Computed values

detailed balance with unit sticking on RPBE//rev-vdW-DF2 run on AlF on Mo(321) (remark: the same calculation in rev-vdW-DF2 missed its lab check on binding energies) finished: log10 of the desorption rate constant in s⁻¹ (200 °C) = -13.1, log10 of the desorption rate constant in s⁻¹ (300 °C) = -8.2, log10 of the desorption rate constant in s⁻¹ (400 °C) = -4.7